Computed values

| compound | case | method | remark | log10 of the reaction probability per collision from the gas (300 °C, if the layer doesn't block it) |
|---|---|---|---|---|
| *Al(C₂H₅)₃ decomposition to *Al(C₂H₅)₂ + *C₂H₅ over the Al-terminated (001) facet of θ-phase CuAl₂ with acetylacetonate (acac) preadsorbed at 2.2 nm⁻² | 1.83 nm² cell, acac: acetylacetonate | harmonic transition-state theory on RPBE//rev-vdW-DF2 | the layer has a lower arrangement that the search missed; the surface itself rearranges; the layer rearranges into a higher form than its reference, and a lower one may exist; only an estimate, as no saddle converged; may be too fast, as any rise to the separated fragments isn't counted | -27.2 |